formula & space group & case & functional & remark & result \\
\hline
non-crystalline Ga-Zn oxide of metal composition Ga:Zn = 5:1 & - & O atom (of a hydroxyl; neighbours Ga at 1.91 Å (which has 5 O), Ga at 1.91 Å (6 O); H at 0.971 Å; 0.97 Å from the defect) at interstitial H (charge +1; as a hydroxyl; nearest metals Ga at 2.3 Å, Ga at 2.4 Å, Ga at 2.7 Å, Ga at 2.9 Å and Ga at 3.1 Å) & DFT-r2SCAN & not checked against measurements; a learned potential made the glass; without the cell's charged background, about 0.2 eV higher per unit of positive charge; with the core hole its sign may differ & initial-state O 1s core-level binding energy shift relative to the O average in the defect-free film 0.27 eV; O 1s binding energy shift in the initial-state approximation, relative to the same atom without the defect 1.77 eV \\
Co substituting for Ni at the Σ5 (210)[001] symmetric tilt grain boundary in fluorite NiSi2 & - & most stable site, one solute atom per 1.30 nm² & DFT-r2SCAN & - & shortest Co-Si distance from the solute 2.26 Å; Bader partial charge of the Co impurity atom -1.00 e; site volume of the Co solute from Voronoi tessellation 10.7 Å³ \\
non-crystalline In–Ga–Zn oxide with [In]:[Ga]:[Zn] = 1:2:1 & - & Ga atom (bonded to 4 O; 3.98 Å from the defect) at interstitial H (charge -1; as H on metal; nearest metals Ga at 1.6 Å, In at 2.1 Å, Zn at 2.9 Å, Zn at 3.4 Å and Zn at 3.4 Å) & DFT-r2SCAN & such values missed their lab check; a learned potential made the glass; usually not the lowest form at this charge; includes a lasting rearrangement of the glass & ⁷¹Ga NMR quadrupolar coupling parameter C_Q 13.7 MHz; electric-field-gradient (EFG) asymmetry η 0.28 \\
OH adsorbate on Rh(211) predosed with 1.7 hfac per square nanometre & - & 1.78 nm² cell, hfac: hexafluoroacetylacetonate & RPBE//rev-vdW-DF2 & the same calculation in rev-vdW-DF2 missed its lab check on clean surfaces; the layer has a lower arrangement that the search missed; the search may have missed a lower arrangement of the layer; the clean surface's cell may differ in width & adsorption energy difference from the bare surface (positive if weaker) 0.00 eV \\
reaction Mo(PhMe)2* → Mo(cyclo[C(CH2)CHCHCHCHCH])(PhMe)* + H* on Mo(110) precovered with 9.1 O per nm² & - & slab cell with a surface area of 1.75 nm² & harmonic transition-state theory on rev-vdW-DF2 & this method missed its lab check on clean surfaces' barriers; the barrier may be too high, as the path starts above the reactants' lowest state; the layer rearranges into a higher form than its reference, and a lower one may exist; any barrier to entering the layer is left out & log10 of the reactive sticking probability at 300 °C, assuming no blocking by the layer -0.2 \\
GaAs(110) + 2.2 O/nm² (adsorbed on the bare surface) & - & reaction O(g) → O(surface), 1.35 nm² slab cell & HSE06//r2SCAN+rVV10 & r2SCAN+rVV10 missed its lab check on metals; a rebuilt layer, which a real surface needn't reach & mean energy of reaction for building up this coverage from zero -5.07 eV \\
HfZrO$_4$ & Pc & defect pair of scandium substituting for hafnium and aluminum substituting for zirconium, polar orthorhombic phase, Hf and Zr in alternate (001) planes, charge -1, spin 1/2, about C1 symmetry, nucleus: Al with 6 O at 1.92 to 2.00 Å, part of the defect, 1.94 Å from the atom with the most spin & r2SCAN on HSE06 geometries & this charge is never the stable one & ²⁷Al nuclear quadrupole coupling constant (NQCC) 2.88 MHz; atomic spin population (Voronoi partitioning) -0.009 electrons \\
wurtzite AlN & P6$_3$mc & defect pair of a vacant nitrogen site and sulfur substituting for nitrogen, charge +1, spin 1/2, about C1 symmetry, nucleus: Al with 4 N at 1.88 to 1.89 Å, 6.02 Å from the atom with the most spin & DFT-HSE06 & the isotropic part lacks core polarization & principal ²⁷Al hyperfine coupling of smallest magnitude 13.2 MHz; intermediate-magnitude principal value of the ²⁷Al hyperfine tensor 13.4 MHz; largest-magnitude principal value of the ²⁷Al hyperfine tensor 17.4 MHz \\